DFT results

compound  case  theory  remark  increase in potential energy at t = 19.8 fs [eV]  increase in potential energy at t = 23.5 fs [eV]  increase in potential energy at t = 30.5 fs [eV]  increase in potential energy at t = 37.4 fs [eV]  increase in potential energy at t = 40.8 fs [eV]  increase in potential energy at t = 47.6 fs [eV]
pristine tungsten (100) surface  one impact of a neutral 8 eV He atom, perpendicular impact on a slab at 0 K, lateral offsets of 0.70 Å from an uppermost W and 1.64 Å from W lying 1.5 Å below the top, depth positive below the highest host atom  r2SCAN molecular dynamics  one trajectory, not a mean  1.11  0.90  0.40  0.30  0.26  0.22